First-principles data

## amorphous SiO2 with 4.1 OH per nm², carrying the product of O-H* + Mo(MeCp)(CO)2(NO) → O-Mo(CO)2(NO)* + MeCpH, reaction Mo(CO)2(NO)* + H2 → Mo(CO)(NO)(H2)* + CO, 1.45 nm² cell
rev-vdW-DF2//r²SCAN+rVV10 results
remark: not checked against measurements; one patch of a glass that a learned potential made; the slab has a lower form
energy change of reaction from isolated reactants to adsorbed products: 1.19 eV
reaction energy from the separated reactants to the separated products: 1.47 eV
reaction energy for desorption of the gaseous product: 0.28 eV

## bare W(110), reaction SiH2I2 → SiH2I* + I* at a full inhibitor layer of butanethiol (bound by BuSH → C4H9S* + ½ H2; 6.1 per nm²), 1.48 nm² cell
optB88-vdW//r²SCAN+rVV10 results
remark: not checked against measurements; other bonds change too; the inhibitors move aside, over an unknown barrier
energy change of reaction from isolated reactants to adsorbed products: 0.30 eV